α-cristobalite SiO<sub>2</sub>(101) slab with single (Q3) silanols at a coverage of 4.9 nm⁻², C atom (in C4H14N3Zr; bonded to 3 H and N; one of 4 alike) of the adsorbed product of the step O-Zr(NMe2)3* + NH3 → O-Zr(NH2)(NMe2)2* + HNMe2 (earlier: Zr(NMe2)4 binds at O-H and loses NMe2 as HNMe2), coverage 0.61 per nm² / r²SCAN on r²SCAN+rVV10 geometries (remark: the product may have lower forms) / Bader charge of C (ground state): 0.39 e / Bader charge of C (with the core hole, counting its charge): -0.77 e / adsorbate's gain of Bader electrons with the core hole (which overstates the charge transfer): 0.08 / range of the initial-state C 1s shifts over the like atoms (highest less lowest): 0.26 eV
clean Ru(0001) surface, C atom (in C6H14NSi; bonded to 3 H and C; one of 4 alike) of reacted SiH3(NiPr2) (split into C6H14NSi (on Ru) and 3 × H (on Ru)), coverage 0.99 per nm² / r²SCAN on r²SCAN+rVV10 geometries (remark: other products may be lower; the hole is probably overscreened in this small cell; a charge-transfer final state, so the main line may lie higher) / Bader charge of C (with the core hole, counting its charge): -1.12 e / adsorbate's gain of Bader electrons with the core hole (which overstates the charge transfer): 0.49